First-principles data

Ga4AlP5 (Imm2), -1.2% biaxial strain in the (001) plane
functional: HSE06@PBE
computed minimum direct band gap: 2.442 eV

Al<sub>3</sub>B<sub>5</sub>N<sub>8</sub> (Imm2), under 1.5 GPa
functional: rev-vdW-DF2
computed minimum direct band gap: 2.313 eV